{"formula": "the reaction Ta(C2H5)I4* → Ta(C2H4)I4* + H* on Al-terminated Al3Ta(110)", "xc": "harmonic transition-state theory on optB88-vdW//rev-vdW-DF2", "remark": "the same calculation in rev-vdW-DF2 missed its lab check on barriers", "log10 of the forward rate constant in s⁻¹ at 200 °C": -1.4, "log10 of the forward rate constant in s⁻¹ at 300 °C": 1.0, "log10 of the forward rate constant in s⁻¹ at 400 °C": 2.7}
{"formula": "In-Ga-Zn oxide (amorphous, 1:2:1 metal atomic ratio)", "case": "O atom (bonded to 1 In and 2 Ga; 3.08 Å from the defect) at interstitial H (charge -1; as H on metal; nearest metals Zn at 1.7 Å, Ga at 1.9 Å, Ga at 2.5 Å, Ga at 2.8 Å and Zn at 3.1 Å)", "xc": "LAK on r2SCAN geometries", "remark": "such values missed their lab check; a learned potential made the glass; usually not the lowest form at this charge; includes a lasting rearrangement of the glass", "nuclear quadrupole coupling constant C_Q of ¹⁷O [MHz]": 5.32}
{"formula": "gaseous GaH(OEt)⁻", "case": "singlet, anion of: ethoxohydridogallium", "xc": "ωB97X-D3(BJ)", "Hirshfeld partial charge on gallium [e]": -0.22, "partial charge (Hirshfeld) of the lone H on central Ga [e]": -0.26, "q_Hirshfeld(OEt) [e]": -0.52}
{"formula": "adsorbate-free Si(100) with buckled Si-Si dimers in a p(2×2) arrangement", "case": "O atom (bonded to C and Ti, and to Si of the surface; one of 2 alike) of intact adsorbed Ti(OMe)4, adsorbate coverage of 0.85 per nm²", "xc": "r2SCAN ΔSCF on r2SCAN+rVV10 geometries", "remark": "its lab check passed, but had no case like this", "O 1s XPS binding energy referred to the vacuum level of the surface before adsorption and calibrated to a single measured peak [eV]": 537.95}
{"formula": "Hf₃Al₃C₅ (hafnium aluminum carbide)", "sg": "P6₃/mmc", "case": "at the r2SCAN equilibrium geometry", "xc": "LAK + Boltzmann transport with a constant mean free path", "remark": "the same calculation in r2SCAN missed its lab check; so anisotropic that a polycrystal's value can lie far from the mean; numerically unsure, as it hardly conducts in one direction", "ordinary R_H at 295 K (H ∥ a, low-field limit, negative if electron-like) [×10⁻¹⁰ m³/C]": -4.44, "R_H (ordinary, B → 0, B ∥ c, T = 295 K, negative if electron-like) [×10⁻¹⁰ m³/C]": -6.36, "directional mean of the ordinary Hall coefficient for ω_cτ ≪ 1 at 295 K (R_H < 0 for electrons) [×10⁻¹⁰ m³/C]": -5.08}
{"formula": "gas-phase DEA reaction MoCl₂Br₃ + e⁻ → MoCl₂Br₂⁻ + Br", "xc": "ωB97M-V//ωB97X-D3(BJ)", "remark": "not checked against measurements; unsure, as CCSD(T) disagrees", "0 K thermochemical limit for the reaction [eV]": -2.04}
{"formula": "uncovered monoclinic HfO₂ (1̄11)", "case": "reaction Hf(hfac)2* + Hhfac(g) → Hf(hfac)3* + H* (on O) at a top Hf atom (originally bonded to 6 O), simulation cell with a 1.31 nm² cross-section parallel to the surface", "xc": "RPBE//r2SCAN+rVV10", "remark": "not checked against measurements; a state may be metastable; crowded by its periodic images; the last uptake includes an O atom's return to its site", "ΔE_uptake of the ligand [eV]": 1.37}
{"formula": "In-Ga-Zn oxide (amorphous, 1:1:4 metal atomic ratio)", "case": "quenched structure 3, no defects", "xc": "r2SCAN ΔSCF", "remark": "such values missed their lab check; a learned potential made the glass", "offset of the average oxygen 1s minus indium 3d binding-energy difference from the crystalline In₂O₃ value [eV]": 0.19, "shift of the average ΔBE (O 1s − Ga 2p) from its value in crystalline β-Ga₂O₃ [eV]": -0.17, "offset of the average oxygen 1s minus zinc 2p binding-energy difference from the crystalline ZnO value [eV]": -0.15}